Computed values

| Formula | Symmetry | System | Method | Interatomic distance d_Si–N from the defect Si, averaged over 3 adjacent N atoms [Å] |
|---|---|---|---|---|
| wurtzite aluminum nitride | No. 186 | S atom occupying a N lattice site paired with a Si atom occupying an Al lattice site (SN–SiAl), q = +1, point group Cs | RPBE at r2SCAN's lattice | 1.783 |